Simulation summary

- orthorhombic LaC2 (lanthanum carbide) in Immm, #71: DFT (r2SCAN) density 5.50 g/cm³, energy above competing phases -47 meV/atom, cohesive energy 6.74 eV/atom, states at Fermi level 0.30 per eV per atom [observed: LaC2 (CaC2 type, I4/mmm): density 5290 kg/m³, or 5.29 g/cm³]
- Sr7LaPt2 in C2/m: DFT (r2SCAN) density 4.12 g/cm³, cohesive energy 3.27 eV/atom
- orthorhombic LuSe2S in Cmcm, #63: r2SCAN+rVV10 density 7.20 g/cm³, energy above competing phases 24 meV/atom, cohesive energy 4.65 eV/atom, states at Fermi level 0.14 per eV per atom
- tetragonal Cu2HgTiS4 in P-42m, #111: DFT (r2SCAN) density 4.61 g/cm³, energy above competing phases 12 meV/atom, cohesive energy 3.83 eV/atom
- orthorhombic La4O4TeSe in Cmmm, #65: r2SCAN+rVV10 density 6.44 g/cm³, energy above competing phases 8 meV/atom, cohesive energy 6.73 eV/atom
- hexagonal BaNbO3 in P6_3/mmc, #194: r2SCAN+rVV10 density 6.58 g/cm³, energy above competing phases 46 meV/atom, cohesive energy 6.65 eV/atom, states at Fermi level 0.22 per eV per atom
- orthorhombic Ba3Mn7O10 in Cmcm, #63: r2SCAN+U density 5.65 g/cm³, energy above competing phases 4 meV/atom
- orthorhombic InWO4 in Pnma, #62: DFT (r2SCAN) density 6.00 g/cm³, energy above competing phases 47 meV/atom, cohesive energy 5.66 eV/atom
- triclinic ZrMo4O14 in P-1, #2: rev-vdW-DF2 density 4.08 g/cm³
- monoclinic Zn4BiSb7 in P2_1, #4: r2SCAN+rVV10 density 5.88 g/cm³, energy above competing phases 29 meV/atom, cohesive energy 2.43 eV/atom
- ZnBe2Se3 in P3m1: DFT (r2SCAN) density 4.66 g/cm³, energy above competing phases 38 meV/atom, cohesive energy 3.65 eV/atom
- tetragonal GeSiS4 in I-4, #82: r2SCAN+rVV10 density 2.81 g/cm³, energy above competing phases -1 meV/atom, cohesive energy 4.11 eV/atom
- orthorhombic VB4 in Pnnm, #58: DFT (r2SCAN) density 4.00 g/cm³, energy above competing phases 144 meV/atom, cohesive energy 6.21 eV/atom, states at Fermi level 0.31 per eV per atom
- rhombohedral HgInO2 in R-3m, #166: DFT (r2SCAN) density 9.07 g/cm³, energy above competing phases 150 meV/atom, cohesive energy 3.23 eV/atom, states at Fermi level 0.40 per eV per atom
- rhombohedral Na3VOS3 in R3m, #160: r2SCAN+rVV10 density 2.46 g/cm³, energy above competing phases 68 meV/atom, cohesive energy 4.05 eV/atom
- YBiSb2O8 in P2/c: DFT (r2SCAN) density 7.13 g/cm³, energy above competing phases 58 meV/atom, cohesive energy 4.87 eV/atom
- orthorhombic Tl2CuBrCl2 in Cmmm, #65: DFT (r2SCAN) density 6.08 g/cm³, energy above competing phases 81 meV/atom
- tetragonal V2Co3Sn2 in I4/mmm, #139: DFT (r2SCAN) density 7.78 g/cm³, energy above competing phases 110 meV/atom, cohesive energy 4.27 eV/atom, states at Fermi level 0.54 per eV per atom
- trigonal KFePt2O6 in P-31m, #162: r2SCAN+U density 6.11 g/cm³, energy above competing phases 0 meV/atom
- hexagonal BeNiO3 in P6_3/mmc, #194: r2SCAN+U density 4.18 g/cm³, energy above competing phases 148 meV/atom
- cubic Ti3CdO in Pm-3m, #221: DFT (r2SCAN) density 6.15 g/cm³, energy above competing phases 59 meV/atom, states at Fermi level 0.37 per eV per atom
- cubic MgZr6In in Fm-3m, #225: DFT (r2SCAN) density 6.38 g/cm³, energy above competing phases 14 meV/atom, cohesive energy 4.92 eV/atom, states at Fermi level 0.91 per eV per atom
- tetragonal AgGaGe2P4 in I-4, #82: DFT (r2SCAN) density 4.49 g/cm³, energy above competing phases 23 meV/atom, cohesive energy 3.52 eV/atom
- orthorhombic Ru2O3F in Amm2, #38: SCAN density 6.84 g/cm³, states at Fermi level 0.33 per eV per atom
- Sc4Mg9N3 in R-3m: DFT (r2SCAN) density 2.46 g/cm³, energy above competing phases 4 meV/atom, cohesive energy 3.69 eV/atom, states at Fermi level 0.36 per eV per atom
- rhombohedral Ti2Nb2C3Cl2 in R3m, #160: vdW-DF3-opt2 density 5.33 g/cm³, energy above competing phases 39 meV/atom, states at Fermi level 0.31 per eV per atom
- rhombohedral LiB (lithium monoboride) in R-3m, #166: r2SCAN+D4 density 1.35 g/cm³, energy above competing phases 48 meV/atom, states at Fermi level 0.14 per eV per atom
- YNi2Si2 in I4/mmm: DFT (r2SCAN) density 5.89 g/cm³, energy above competing phases -60 meV/atom, cohesive energy 5.43 eV/atom, states at Fermi level 0.60 per eV per atom
- monoclinic In3Ir5S12 in Cc, #9: r2SCAN+rVV10 density 6.99 g/cm³, energy above competing phases 42 meV/atom, cohesive energy 4.69 eV/atom
- Sr6V5C5F12 in P-4m2: DFT (r2SCAN) density 4.52 g/cm³, energy above competing phases 94 meV/atom, cohesive energy 5.80 eV/atom, states at Fermi level 0.18 per eV per atom
- monoclinic Au3NbTe4 in P2/m, #10: r2SCAN+rVV10 density 9.46 g/cm³, energy above competing phases 186 meV/atom, cohesive energy 3.59 eV/atom, states at Fermi level 0.46 per eV per atom
- rhombohedral Cu13Mg3Co4Pt3Rh3O26 in R3, #146: r2SCAN+U density 7.05 g/cm³, energy above competing phases 48 meV/atom